Task: estimate the vdW-DF2 result for Cu2TeI5Br (P1).
Answer: formation energy per atom -0.46 eV/atom

Task: estimate the RPA@r2SCAN result for MgB2SiO6 (R-3).
Answer: formation energy per atom -2.84 eV/atom

Q: What does MACE-MPA-0 (machine-learned potential) give for monoclinic ordered AgGaTe$_{0.5}$Se$_{1.5}$ (#5)?
A: The formation energy per atom is -0.42 eV/atom.

Q: What does SCAN+rVV10 give for Hf2Ir2BiSb (P-4m2)?
A: The formation energy per atom is -0.95 eV/atom.

Q: What does HSE06 give for rhombohedral PbSi$_8$C (#160)?
A: The formation energy per atom is 0.40 eV/atom.

Q: What does PET-OMAD-S (machine-learned potential) give for hexagonal KGeP (#186)?
A: The formation energy per atom is -0.32 eV/atom.

Task: estimate the vdW-DF3-opt1 result for cubic KVCl$_6$ (#216).
Answer: formation energy per atom -1.44 eV/atom

Task: estimate the PBEsol+D3(BJ) result for rhombohedral In$_2$PbBr$_6$ (#146) (remark: doubtful: it includes the strain energy of another functional's geometry).
Answer: formation energy per atom -0.95 eV/atom

Task: estimate the r2SCAN+SOC result for TaNbP2 (Pmm2).
Answer: formation energy per atom -1.07 eV/atom

Task: estimate the PBEsol result for cubic Ir$_4$Sn$_3$Pb$_5$ (#215).
Answer: formation energy per atom 0.01 eV/atom

Q: What does PBEsol give for orthorhombic BaLaPd$_6$Au$_4$ (#71)?
A: The formation energy per atom is -0.53 eV/atom.

Q: What does LDA give for Cu2B2STeSe2 (C2)?
A: The formation energy per atom is -0.13 eV/atom.